| Crystal | Space group | Functional | Highest zone-centre vibration of the computed cell [cm⁻¹] | Energy of mixing from Ga2AlP3 and Ga2AlAs3 in the I-4m2 structure [meV/atom] |
|---|---|---|---|---|
| Al₂Ga₄As₃P₃ | #5 | r²SCAN | 431.9 | 4.639 |